DFT results

Calculations on Nb2MnPt9 intermetallic (No. 123) with PET-OMat-S (machine-learned potential) yield a shear modulus (Hill average) of 90.37 GPa, a Young's modulus (Hill average) of 239.0 GPa, an elastic constant C11 of 316.7 GPa, an elastic constant C12 of 180.7 GPa, an elastic constant C13 of 179.1 GPa and an elastic constant C33 of 304.2 GPa.
Experimentally, PbTe (cubic, Fm-3m) has a shear modulus of 22 GPa (polycrystal, 293 K) and a Young's modulus of 56 GPa (293 K, polycrystal average from single-crystal data). With PBEsol, we obtain for lead telluride (PbTe) (No. 194) a shear modulus (Hill average) of 20.62 GPa, a Young's modulus (Hill average) of 53.32 GPa, an elastic constant C11 of 55.05 GPa, an elastic constant C12 of 30.27 GPa, an elastic constant C13 of 36.80 GPa and an elastic constant C33 of 76.66 GPa.